| Compound | Symmetry | System | Method | Remark | Result | measured |
|---|---|---|---|---|---|---|
| cubic SrPd4In | F-43m | Au_Pd defect, 1 out of 16 | r²SCAN+rVV10 | - | substitutional energy -0.16 eV | - |
| Y5ScCu4 | P4/mmm | (110) surface, 7.3 Å film | DFT-PBEsol | - | E_vac − EF 3.16 eV | - |
| MgLaNi2As2 | P-3m1 | (10-10) surface, 10.7 Å film | DFT (r2SCAN) | - | avg. NN distance rNN 2.495 Å; height difference between the highest and lowest nuclei in the film 9.537 Å; shortest interatomic distance 2.224 Å | - |
| chalcopyrite copper gallium diselenide | I-42d | Hf_Cu defect, 1 out of 8 | hybrid DFT (HSE06) | - | calculated maximum gap around the Fermi energy 1.070 eV; calculated gap between the highest occupied and lowest unoccupied levels 0.000 eV; total magnetic moment per cell 1 μ_B; maximum local spin moment 0.415 μ_B | undoped CuGaSe2 (chalcopyrite, I-42d): band gap 1.7 eV (direct) |
| U2N3 | P-3m1 | (10-11) surface, 8.3 Å film | DFT (r2SCAN) | - | near-Fermi-level density of states (DOS, window half-width ≈ 0.2 eV) 0.533 states/eV per atom; DOS spin polarization near EF 97.73 %; maximum local spin moment 1.848 μ_B | - |
| tetragonal La5Ag3 | P4/mmm | (110) face, film 13.3 angstroms in thickness | DFT (r2SCAN) | - | E_vac − EF 2.82 eV | - |
| trigonal Ba2IrZn6 | P-3m1 | - | PET-OMat-S (machine-learned potential) | doubtful: it relaxed to a cell whose proportions differ from the given one's by over 8% | Voigt–Reuss–Hill shear modulus 14.82 GPa; Hill Young's modulus EH 38.55 GPa; second-order elastic constant C11 45.38 GPa; second-order elastic constant C12 25.08 GPa; second-order elastic constant C13 19.02 GPa; second-order elastic constant C33 78.11 GPa | - |
| tetragonal Y2RuNi3Ga4 | P-4m2 | V_Ga× defect (site 1 of 3), vs. pure elements, 30 atoms/cell | hybrid DFT (HSE06) | doubtful: it includes the strain energy of another functional's geometry | formation energy E_f 1.82 eV | - |
| α-V2O5 | Pmmn | Te substituting for V, 1 in 8 | hybrid DFT (HSE06) | doubtful: it relaxed to a cell whose proportions differ from the given one's by over 8% | substitutional energy 6.66 eV | - |
| GdP | Fm-3m | (001) surface, 11.3 Å film | hybrid DFT (HSE06) | - | net magnetic moment μ 3.50 μB per atom | - |
| triclinic CrVP2O8F2 | P-1 | Vac_O× defect (site 1 of 4), vs. pure elements, 28 atoms/cell | hybrid DFT (HSE06) | doubtful: it includes the strain energy of another functional's geometry | formation energy E_f 0.57 eV | - |
| Ti2ZnN | P63/mmc | Hf substituting for Ti, 1 in 16 | DFT (r2SCAN) | - | a-axis lattice constant 3.019 Å; c 13.34 Å; average bond length at the dopant site (3 nearest neighbors) 2.189 Å; relative variation of the volume per atom 1.260 % | - |